Calculated properties

We ran harmonic transition-state theory on rev-vdW-DF2 on the loss of one H atom from adsorbed C2H4 to the Al/Co-terminated CoAl(110) surface, leaving CH2CH* and H* (remark: this method missed its lab check on barriers) and found that its log10 of the forward rate constant in s⁻¹ (200 °C) is 11.1, its log10 of the forward rate constant in s⁻¹ (300 °C) is 11.5, its log10 of the forward rate constant in s⁻¹ (400 °C) is 11.8, its log10 of the backward rate constant in s⁻¹ (300 °C, per site at unit coverages) is 8.4 and its log10 of the reaction probability per collision from the gas (300 °C) is 0.0.
We ran r2SCAN + T-matrix and Boltzmann transport on Pt on C's site in 3C-SiC (space group F-43m) (neutral, 1e20 defects/cm³) (remark: this method missed its lab check) and found that its lattice thermal conductivity at 200 K is 174 W/(m K), its lattice thermal conductivity at 400 K is 128 W/(m K) and its lattice thermal conductivity at 600 K is 99.9 W/(m K).
When H2O adsorbed on a full inhibitor layer of acetic acid (bound by AcOH + OH* → C2H3O2* + H2O; 3.4 per nm²) on amorphous SiO2 surface with an OH density of 4.1 nm⁻² (slab cell with a surface area of 1.45 nm²) is calculated with transition-state theory on optB88-vdW//r2SCAN+rVV10 (remark: r2SCAN+rVV10 missed its lab check on layers' densities and losses; one patch of a glass that a learned potential made; the slab has a lower form), the Arrhenius activation energy of molecular desorption (250 °C) is 0.49 eV, the log10 of the rate constant of molecular desorption in s⁻¹ (150 °C) is 10.2, the log10 of the rate constant of molecular desorption in s⁻¹ (250 °C) is 11.3, the log10 of the rate constant of molecular desorption in s⁻¹ (350 °C) is 12.1 and the log10 of the rate constant of molecular desorption in s⁻¹ (450 °C) is 12.6.
We ran ωB97X-D3(BJ) on gaseous PMe2(NHtBu) (name: (tert-butylamino)dimethylphosphine) and found that its P-C distance (center to ligand) is 1.834 Å, its P-N distance is 1.704 Å, its C-P-C angle is 98 degrees, its smallest C-P-N angle is 99 degrees and its largest C-P-N angle is 103 degrees.
We ran DFT (PBEsol) on rock salt ZnO with uncompensated vacancies on 4.17% of the O sites (no applied stress or strain, modeled with a Zn48O46 cell) (remark: the same calculation in r2SCAN+rVV10 missed its lab check) and found that its energy relative to the wurtzite phase is 242.1 meV per formula unit.
We ran PBE0-D3(BJ)/SMD//B3LYP-D4 on H3PO4-mediated Si–O bond hydrolysis in Si(OH)3–OSi(OH)3 (SiO2 cluster model) in water (microsolvated by 3 extra waters, 1 mol/L etchant, associative route) (remark: this method missed its lab check; a lower path may exist) and found that its Gibbs energy barrier at 25 °C (largest rise from the reactants or any minimum reached first) is 99.6 kJ/mol and its log10 of the Eyring rate per bond in s⁻¹ (25 °C, 1 mol/L of etchant) is -4.7.
When the aqueous equilibrium [Mg(H2O)6]²⁺ + C2H6O7P2²⁻ ⇌ [Mg(C2H6O7P2)(H2O)4] + 2 H2O (ligand, in any protonation state: 1-hydroxyethane-1,1-diphosphonate) is calculated with ωB97M-V/SMD//B3LYP-D4 with no outer waters (remark: this method missed its lab check; the method's mean absolute error on like measurements is 8.1 log units), the log10 of the binding constant at 25 °C is 12.3 and the standard Gibbs energy of reaction at 25 °C is -70.4 kJ/mol.
We ran ωB97X-D3(BJ) on gaseous Zr(OEt)⁺ (triplet, cation of: ethoxozirconium) and found that its Zr-O distance is 1.813 Å.
We ran r2SCAN-D4//ωB97X-D3(BJ) on gaseous SiMe(NHMe) (name: methyl(methylamido)silicon) (remark: not checked against measurements) and found that its vertical ionization energy is 7.95 eV and its adiabatic ionization energy is 7.49 eV.
When a 2-atom Cu cluster on monolayer 1T-PtSe2 (lowest form found, unreacted with the surface) is calculated with HSE06+D3(BJ)//r2SCAN+rVV10 (remark: the same calculation in r2SCAN+rVV10 missed its lab check), the binding energy per atom against isolated adatoms (positive if bound) is 0.15 eV, the energy to detach one atom as an isolated adatom is 0.29 eV and the binding energy per atom against free atoms (positive if bound) is 1.90 eV.
When the Ti–V pair (neutral atoms, isolated) (different orbitals for different spins, lowest state found) is calculated with scalar-relativistic ωB97M-V (remark: unlike r2SCAN's), the net number of unpaired spins (1.4 Å apart) is 3.
We ran r2SCAN+rVV10//rev-vdW-DF2 on Ni(111): SiH3OC(CH3)(CHC(CH3)(O))* -> SiH2OC(CH3)(CHC(CH3)(O))* + H* (remark: the same calculation in rev-vdW-DF2 missed its lab check; a lower, chelated state may have been missed; it probably has a faster way to split; no saddle was found on the path; further bonds break past the saddle) and found that its energy of the proposed path's top above the adsorbed reactant is 0.01 eV.
We ran harmonic transition-state theory on optB88-vdW//rev-vdW-DF2 on the loss of one F atom from adsorbed SiF2I to the Ni/Si-terminated NiSi(111) surface, leaving SiFI* and F* (remark: the same calculation in rev-vdW-DF2 missed its lab check on barriers; the surface itself rearranges; an adsorbate has partly split) and found that its log10 of the backward rate constant in s⁻¹ (300 °C, per site at unit coverages) is 2.2.
We ran r2SCAN+rVV10 on rescaled r2SCAN geometries on H trapped at a vacancy of Al in Ti2AlN (space group P63/mmc) (H next to 3 Ti) (remark: not checked against measurements) and found that its binding energy of interstitial H to the vacancy (positive if they attract, without zero-point energy) is 1.22 eV and its binding energy of interstitial H to the vacancy (positive if they attract, with zero-point energy from r2SCAN) is 1.20 eV.
When AB-type thermal ALD of IrSi (A = IrH(PF3)4, B = SiH3CH3) on Si-terminated IrSi(011) (cell axes b < a < c) (doses: 10 Pa for 2 s then 100 Pa for 10 s, with 5 s purges) is calculated with a mean-field microkinetic model on optB88-vdW//rev-vdW-DF2 (worse than guessing on published processes) (remark: this model missed its lab check; growth from the precursor alone may be false; no growth of IrSi, with solid C favoured; that may be false, as this functional puts deposition too far uphill; not yet steady), the net Ir growth per cycle (200 °C) is 0.00 atoms/nm², the net Si growth per cycle (200 °C) is 0.00 atoms/nm², the net Ir growth per cycle (300 °C) is 0.0061 atoms/nm² and the net Si growth per cycle (300 °C) is 0.010 atoms/nm².
When an In atom (bonded to 5 O and 1 H; to 6 O without the defect; 1.98 Å from the defect) at an O vacancy holding one H (charge -1; as H on metal; the missing O was bonded to 2 In, 1 Ga and 1 Zn; nearest metals In at 2.1 Å, Ga at 2.1 Å, Zn at 2.2 Å, In at 2.3 Å and Zn at 3.3 Å) in amorphous-phase InGaZnO4 is calculated with LAK on r2SCAN geometries (remark: such values missed their lab check, which had only other elements; a learned potential made the glass; it may ionize in a larger cell; metals trap two of the electrons, and in HSE06 such forms are almost never as stable as charge +1), the quadrupole coupling C_Q of ¹¹⁵In is 138 MHz.